amorphous InGaZnO4 generated with a cooling rate of 3 K/ps, Ga atom (bonded to 4 O; to 5 O without the defect; 3.88 Å from the defect) at an O vacancy holding two H (charge +2; as one H on metal and a hydroxyl; the missing O was bonded to 2 In and 1 Ga; nearest metals Ga at 1.9 Å, In at 2.0 Å, In at 2.3 Å, Ga at 3.3 Å and Zn at 3.6 Å) by LAK on r²SCAN geometries (remark: such values missed their lab check; a learned potential made the glass) -> gallium-71 quadrupolar coupling C_Q 17.9 MHz
gas-phase reaction ZnHMe → ZnMe + H by PBE0-D3(BJ) -> interatomic distance from zinc to the hydrogen atom of the leaving ligand in the reactant 1.526 Å, overall Wiberg-Mayer bond order between the leaving ligand and the rest of the complex 0.55, relaxed force constant of the breaking bond 220 N/m, total Bader charge of the departing ligand in the reactant complex -0.37 e, electronic dissociation energy to unrelaxed fragments 334 kJ/mol
vitreous GeO2, reaction Ge-O + H2O → Ge-OH + H-O of one molecule with one Ge-O bond, representative scissile bond of 1.75 Å, attacked Ge center 4-fold coordinated by O, departing O 2-fold by Ge with a bond angle of 132° by r²SCAN+rVV10 (remark: this method missed its lab check on reaction energies; a learned potential made the glass; the attacked bond doesn't fully break) -> ΔEr with respect to the isolated gas molecule and the empty glass host (exothermic if < 0) 0.09 eV
In-Ga-Zn oxide (amorphous, 2:2:1 metal atomic ratio), Zn atom (bonded to 4 O at 1.85 to 2.13 Å), pristine, quenched model 1 by HSE06 on r²SCAN geometries (remark: such values missed their lab check; a learned potential made the glass) -> C_Q (e²qQ/h) of ⁶⁷Zn 34.8 MHz
c-BN, arsenic incorporated on the boron sublattice by r²SCAN with HSE06 band edges (remark: the host's gap may be too narrow) -> (0/+) level relative to the valence band maximum 4.42 eV, (0/+) level's depth below the conduction band minimum 1.37 eV
aqueous cleavage of the Sb-O bond of Sb(OH)2-OSb(OH)2 (a cluster model of the native oxide of a III-V compound of Sb) by HF with H3O⁺, 3 additional explicit water molecules, 1 M preassociated etchant, associative pathway by r²SCAN-D4/SMD//B3LYP-D4 (remark: this method missed its lab check; the change with temperature is unreliable; rough, as its top isn't a saddle) -> decadic logarithm of the Eyring–Polanyi rate per bond in s⁻¹ at 80 °C with the pre-formed etchant complex at 1 mol dm⁻³ 7.8
amorphous Si3N4 with 4.3 NH2 and 4.3 NH per 100 Å² of surface, (cyclopentadienyl)trimethoxohafnium adsorbed on a full inhibitor layer of acetic acid (bound by AcOH + NH2* → C2H3O2* + NH3; 4.3 per nm²), 1.16 nm² supercell by r²SCAN+rVV10 (remark: one patch of a glass that a learned potential made; the slab has a lower form) -> nearest-neighbor distance from the molecule's Hf to inhibitor O 2.48 Å, height of the precursor Hf atom above the topmost heavy atom of the undisturbed layer 1.0 Å, Bader charge of the adsorbate -0.01 e
one Pd atom on a freestanding ML h-BN membrane with a single B-site vacancy (V_B), at the top of the penetration barrier by r²SCAN+rVV10 -> atom-to-midplane distance of the sheet 0.00 Å, Bader partial charge of palladium 0.79 e, atomic moment of palladium by Hirshfeld analysis 0.38 μB, net spin magnetization 1 μB, closest Pd–N distance 1.85 Å, closest Pd–B distance 2.40 Å